DFT results

We ran HSE06 on orthorhombic intermetallic TiTaIr2Co4 (Pmm2, no. 25) and found that its electronic DOS in a window of about ±0.4 eV centered on the Fermi energy is 0.340 states/eV per atom.

When the neutral Y vacancy in tetragonal intermetallic Y2Pt2Bi (P4/mbm, no. 127) (30-atom cell) is calculated with r2SCAN, the electronic DOS in a window of about ±0.4 eV centered on the Fermi energy is 0.423 states/eV per atom.

We ran SOGGA on the neutral B interstitial in trigonal intermetallic TaMo2 (P-3m1, no. 164) (36-atom cell) and found that its electronic DOS in a window of about ±0.4 eV centered on the Fermi energy is 0.538 states/eV per atom.

When the neutral C interstitial in tetragonal intermetallic Mg6GaSn (P4/mmm, no. 123) (32-atom cell) is calculated with PBEsol, the electronic DOS in a window of about ±0.4 eV centered on the Fermi energy is 0.375 states/eV per atom.

We ran PBEsol on tetragonal zirconium tungsten germanide (Zr2WGe2) (P4/mbm, no. 127) and found that its electronic DOS in a window of about ±0.4 eV centered on the Fermi energy is 0.356 states/eV per atom.

We ran SOGGA on Au replacing Pd in tetragonal intermetallic Sr2Pd (I4/mmm, no. 139) (1 in 9) and found that its electronic DOS in a window of about ±0.4 eV centered on the Fermi energy is 0.673 states/eV per atom.

When BaMgAg (Fmmm) is calculated with r2SCAN+rVV10, the electronic DOS in a window of about ±0.4 eV centered on the Fermi energy is 0.720 states/eV per atom.

We ran r2SCAN+rVV10 on the neutral Ni vacancy (site 4 of 4) in monoclinic scandium nickel phosphide (Sc3Ni7P4) (C2/m, no. 12) (28-atom cell) and found that its electronic DOS in a window of about ±0.4 eV centered on the Fermi energy is 0.574 states/eV per atom.

We ran HISS on trigonal intermetallic Mg3Y3Rh2Zn (P31m, no. 157) and found that its electronic DOS in a window of about ±0.4 eV centered on the Fermi energy is 0.535 states/eV per atom.

We ran HSE12 on Bi replacing Sb (site 1 of 2) in monoclinic titanium antimonide (Ti11Sb5) (C2, no. 5) (1 in 10) and found that its electronic DOS in a window of about ±0.4 eV centered on the Fermi energy is 0.531 states/eV per atom.

When trigonal VTaCSi (P-3m1, no. 164) is calculated with r2SCAN, the electronic DOS in a window of about ±0.4 eV centered on the Fermi energy is 0.405 states/eV per atom.

We ran r2SCAN on Cu2Pt3Ag4 (Imm2) and found that its electronic DOS in a window of about ±0.4 eV centered on the Fermi energy is 0.433 states/eV per atom and its mixing energy relative to Pt5Ag4 and Cu5Ag4 in the I4/mmm structure is -37.36 meV atom⁻¹.

We ran HSE06 on Pd replacing Cu (next to 3 Ga and 6 La) in trigonal intermetallic LaCuGa (P31m, no. 157) (1 in 18) and found that its electronic DOS in a window of about ±0.4 eV centered on the Fermi energy is 0.465 states/eV per atom.

We ran r2SCAN on Ni replacing Au (12-fold site) in tetragonal intermetallic Au6Ag (P4/mmm, no. 123) (1 in 24) and found that its electronic DOS in a window of about ±0.4 eV centered on the Fermi energy is 0.359 states/eV per atom.

When Zn substituting for V in B2 VRu (Pm-3m) (1 in 16) is calculated with WC, the electronic DOS in a window of about ±0.4 eV centered on the Fermi energy is 1.381 states/eV per atom.

We ran rev-vdW-DF2 on monoclinic intermetallic MgYAg6 (C2/m, no. 12) and found that its electronic DOS in a window of about ±0.4 eV centered on the Fermi energy is 0.384 states/eV per atom.

When Ta replacing Ca (next to 6 Ge) in hexagonal calcium indium germanide (CaInGe) (P63/mmc, no. 194) (1 in 12) is calculated with r2SCAN, the electronic DOS in a window of about ±0.4 eV centered on the Fermi energy is 0.286 states/eV per atom.

When monoclinic Bi4P4TeS3 (Pm, no. 6) is calculated with PBEsol, the electronic DOS in a window of about ±0.4 eV centered on the Fermi energy is 0.145 states/eV per atom and the mixing energy relative to BiPTe and BiPS in the Pnma structure is 19.41 meV atom⁻¹.

We ran r2SCAN+rVV10 on Na4TcO5 (I4) (remark: doubtful: the cells may be in different spin or electronic states, so their differences needn't come from the stated change) and found that its electronic DOS in a window of about ±0.4 eV centered on the Fermi energy is 0.380 states/eV per atom.

When the neutral S vacancy (site 7 of 9) in rhombohedral Ta2W3S9Se (R3m, no. 160) (45-atom cell) is calculated with r2SCAN, the electronic DOS in a window of about ±0.4 eV centered on the Fermi energy is 0.233 states/eV per atom.

We ran HISS on La replacing Y in monoclinic intermetallic Y2Rh2In (C2/m, no. 12) (1 in 12) and found that its electronic DOS in a window of about ±0.4 eV centered on the Fermi energy is 0.459 states/eV per atom.

When a neutral native C interstitial in trigonal hafnium tantalum aluminum carbide (Hf3TaAl2C2) (P3m1, no. 156) (32-atom cell) is calculated with r2SCAN, the electronic DOS in a window of about ±0.4 eV centered on the Fermi energy is 0.315 states/eV per atom.

We ran r2SCAN+D3(BJ) on SnPt3SSe7 (P3m1) and found that its electronic DOS in a window of about ±0.4 eV centered on the Fermi energy is 0.121 states/eV per atom.

We ran N12 on Sn8Ge3Si5 (Pm) and found that its electronic DOS in a window of about ±0.4 eV centered on the Fermi energy is 0.114 states/eV per atom.